DFT results

Crystal  Space group  Theory  Remark  Magnetization M [μ_B/atom]
Cd2SiO4  I4/mmm, No. 139  r2SCAN meta-GGA  -  0.0
Zn4O2NF  P21/m  r2SCAN meta-GGA  -  0.0
Ca3Ag4Si3  Immm  r2SCAN meta-GGA  -  0.0
WFe5Si2  P-4m2  r2SCAN meta-GGA  -  1.4
Mg3P2  P42/nmc  r2SCAN+rVV10  -  0.0
CrFeB8  P21/c  r2SCAN meta-GGA  -  0.0
MgMn2MoO6  R3, No. 146  r2SCAN+U  -  0.0
Ti2Mn3Si  R-3m, No. 166  r2SCAN meta-GGA  -  0.2
FePdSb2  P-3m1, No. 164  r2SCAN+rVV10  -  0.0
chalcopyrite LiAlTe2  -  r2SCAN+rVV10  -  0.0
CaBiFeO4  Pna21, No. 33  r2SCAN+U  -  0.0
BaMgPb  P4/nmm  r2SCAN meta-GGA  -  0.0
Mg2Sc2Se5  C2/m, No. 12  r2SCAN+rVV10  -  0.0
Ba2O  P3m1, No. 156  r2SCAN meta-GGA  -  0.0
LiNbO3-type ZnSnO3  R3c, No. 161  HSE06 hybrid DFT  -  0.0
Fe3CoIr2  P-3m1  r2SCAN meta-GGA  -  2.2
BeInAl2SiN5  Cc, No. 9  HSE06 hybrid DFT  -  0.0
NbMnAuSnSi  C2/m, No. 12  r2SCAN meta-GGA  the magnetic order is undecided  0.5
Sn3MoO6  P21/c, No. 14  r2SCAN meta-GGA  -  0.0
NaNbO3  Cmcm, No. 63  r2SCAN meta-GGA  -  0.0
ScGaSb2  R3m, No. 160  r2SCAN+rVV10  -  0.0
Ba3Sb2P4  P4/mmm  r2SCAN meta-GGA  -  0.0
CuGa3O5  P21  r2SCAN meta-GGA  -  0.0
TiVNO7  Pna21, No. 33  r2SCAN+rVV10  -  0.0
WOs3  P63/mmc  r2SCAN meta-GGA  -  0.0
Ir4B  Pmmn, No. 59  r2SCAN meta-GGA  -  0.0
Sr9Ga20O34Cl10  P-3, No. 147  r2SCANh  -  0.0
Tl2Sn2TaO5  Pc, No. 7  r2SCAN meta-GGA  -  0.0
Fe3Co3N2  P321, No. 150  r2SCAN meta-GGA  -  0.0
K4LiSn2N3  P31m, No. 157  r2SCAN meta-GGA  -  0.0
EuNb2V2  P21/c  r2SCAN meta-GGA  -  0.0
Co3Ni  Pm-3m, No. 221  r2SCAN meta-GGA  -  1.6